Simulation summary

At the DFT-PBEsol level, interstitially dissolved H at the (110) twin boundary in NiSi of MnP type (one solute atom per 0.68 nm²) (remark: not checked against measurements; the fracture surfaces are metastable) shows a change in ideal work of separation per segregant atom, Rice-Wang thermodynamic model, segregant remaining at its as-fractured site (negative if embrittling) of -1.27 eV. At the optB88-vdW//r2SCAN+rVV10 level, the reaction O-H* + Ru(EtCp)2 → O-Ru(EtCp)* + EtCpH (Ru(EtCp)2 = bis(ethylcyclopentadienyl)ruthenium) at a full inhibitor layer of aniline (bound by aniline + OH* → C6H6N* + H2O; 2.3 per nm²) on hydroxylated (-111) surface of monoclinic ZrO2, with 4.5 bridging OH groups per nm² (1.33 nm² cell) (remark: not checked against measurements; from a constrained structure, not a true saddle) shows an apparent activation energy relative to the separated reactants of 0.60 eV, a surface reaction barrier starting from the adsorbed state of 1.81 eV and a transition-state energy difference between the inhibited and uninhibited surfaces (inhibited − uninhibited, each at its best site) of 0.07 eV. According to DFT-r2SCAN, vacancy-compensated Sr-doped Pca2₁ ZrO2, Sr on 3.12% of cation sites and vacancies on 1.56% of O sites ((001) film at +1% biaxial strain, one quasi-random Zr31SrO63 cell, uniform polarization reversal through the tetragonal structure) (remark: not checked against measurements; the tetragonal structure is distorted) has a ΔE(reversed − initial), same dopant site occupancy of 20.5 meV per formula unit and a ferroelectric polarization Ps along c, half of the total reversal 2P_s of 42.5 μC cm⁻². According to transition-state theory on r2SCAN+rVV10, the reaction C6H6N* + H2O → aniline + OH* at a full inhibitor layer of aniline (bound by aniline → C6H6N* + ½ H2; 5.4 per nm²) on clean Cu(111) (1.48 nm² cell, gas at 10 Pa) (remark: this method missed its lab check on layers' densities and losses; the reference surface relaxed to a lower form) has an Arrhenius activation energy for reaction from the adsorbed state (250 °C) of 0.23 eV, a base-10 logarithm of the Arrhenius A factor for reaction from the adsorbed precursor state in s⁻¹ at 250 °C of 12.7, a log k (base 10, k in s⁻¹) for the surface reaction from the adsorbed state at 250 °C of 10.5, a log10(k_−1/s⁻¹) for the reverse step at 250 °C of 12.4 and a decadic logarithm of the reaction probability per incident molecule at 250 °C of -4.9. According to ωB97X-D3(BJ), gaseous CF3Cl (name: chlorotrifluoromethane) has a Hirshfeld charge on C of 0.23 e, a Hirshfeld atomic charge of each F of -0.07 e and a Hirshfeld charge on Cl of -0.01 e. At the LAK on r2SCAN geometries level, an O atom (bonded to 1 In and 2 Zn at 2.00 to 2.05 Å) in amorphous indium gallium zinc oxide with an atomic ratio of In:Ga:Zn = 5:1:6 (defect-free, quenched sample 4) (remark: such values missed their lab check; a learned potential made the glass) shows an oxygen-17 quadrupolar coupling C_Q of -3.71 MHz. According to PBE0-D3(BJ), gaseous Pb(NEt2)2 has a molecular dipole moment of 0.85 D, an E_HOMO of -5.40 eV, a calculated HOMO–LUMO gap of 3.85 eV, a ZPVE of 724.2 kJ mol⁻¹, a S°(298 K) of 542 J/(mol K) and a strongest infrared absorption peak, harmonic wavenumber of 2936 1/cm. According to r2SCAN+rVV10, the reaction H2O(g) → O(surface) + H2(g) on bare Ru(10-10) following oxygen adsorption, 17.4 × 10¹⁴ cm⁻² O added (0.92 nm² cell) (remark: this method missed its lab check; a rebuilt layer, which a real surface needn't reach; r2SCAN+rVV10's magnetism here may be an artefact) has a mean ΔE_rxn from zero up to this coverage of 0.34 eV. According to r2SCAN+rVV10, single Na atom on free-standing monolayer 1H-MoTe2 with a single Mo vacancy (at the transition state for passing through) has a d⊥ from the sheet mid-plane of 1.91 Å, a QB(Na) of 0.79 e, a distance of closest approach between Na and Te atoms of 2.66 Å and a deformation energy of the sheet of 1.67 eV. According to r2SCAN+rVV10, a shorted capacitor of wurtzite AlN (0001) between C-ended TiC(111) electrodes (8 cation planes thick, rock-salt TiC strained to fit the film, abrupt single-domain model, at the interface that the polarization points toward) (remark: not checked against measurements) has a d(outermost film cations–first electrode plane) of 1.99 Å, an electrode rumpling (first atomic layer) of 0.00 Å, a QTAIM charge per unit area on the closer half of the electrode of -8.04 e/nm², an average Bader charge of the film's outermost N atoms of -2.38 e and a greatest out-of-plane protrusion of the film's N atoms past its interfacial cation layer of -0.63 Å. At the B2GP-PLYP-D3(BJ)//ωB97X-D3(BJ) level, the gas-phase dissociative electron attachment e⁻ + HfBr(NMe2) → HfBr⁻ + NMe2 (remark: not checked against measurements; the spin-orbit correction may lower a closed shell slightly too much) shows a thermochemical threshold at 0 K of 3.69 eV. At the DFT-HSE06 level, interstitial Ta in Si2ON2 (Cmc21) (remark: a lower state may be missing; spin-orbit coupling matters here, and is left out; less sure for a partly filled d or f shell; a charge may not be stable; the host's gap may be too narrow; this method missed its lab check) shows a (+1/+2) thermodynamic transition level above the valence band edge of 3.52 eV, a (+1/+2) thermodynamic transition level below the conduction band edge of 3.08 eV, a (0/+1) thermodynamic transition level above the valence band edge of 3.55 eV and a (0/+1) thermodynamic transition level below the conduction band edge of 3.05 eV.